Simulation summary

TiNb3Co4 (space group P4/mmm), -2% biaxial strain in the (001) plane; DFT (LDA); density of states within about 0.2 eV of the Fermi level: 1.639 states/eV per atom; largest spin moment on one atom: 0.002 μB
rock salt zinc monoxide, (111) in-plane biaxial strain of -2%; PBE0@PBE; computed band gap: 3.24 eV [expt.: unstrained ZnO (P63mc): band gap 3.25 eV (direct)]